DFT results

DFT-LDA gives a sheet of GeSb2Se2Te2 [R3m] (1 layer) (remark: doubtful: the gap is so narrow that the bands may be crossed or inverted) a calculated min. direct gap of 0.053 eV.
PET-OMAD-S+D3(BJ) (machine-learned potential) gives Sc2AlN3 [P-3m1, No. 164] a highest phonon frequency at q = 0 for the cell used in the calculation of 711.8 cm-1.